{"compound": "wurtzite AlN", "space_group": "P63mc", "system": "Zr-for-Al substitution (ZrAl), charge 0, spin 1/2, about Cs symmetry, nucleus: N with 3 Al at 1.87 Å and 1 Zr at 2.22 Å, 2.22 Å from the atom with the most spin", "method": "DD-PBE0 on HSE06 geometries", "isotropic hyperfine parameter A_iso of ¹⁴N [MHz]": -2.67, "¹⁴N dipolar HFCC A_dip (A∥ = A_iso + 2A_dip) [MHz]": 1.59, "¹⁴N quadrupole coupling constant e²qQ/h [MHz]": 0.46, "N↑ − N↓ in the atom's Voronoi cell [electrons]": 0.053}
{"compound": "BN", "space_group": "F-43m", "system": "Mg on B's site next to interstitial H, charge +1, spin 1/2, about Cs symmetry, nucleus: N with 3 B at 1.52 Å and 1 Mg at 1.86 Å, with the most spin", "method": "DD-PBE0 on HSE06 geometries", "remark": "probably depends on the cell's size", "isotropic hyperfine parameter A_iso of ¹⁴N [MHz]": 14.0, "¹⁴N dipolar HFCC A_dip (A∥ = A_iso + 2A_dip) [MHz]": 18.1, "N↑ − N↓ in the atom's Voronoi cell [electrons]": 0.314}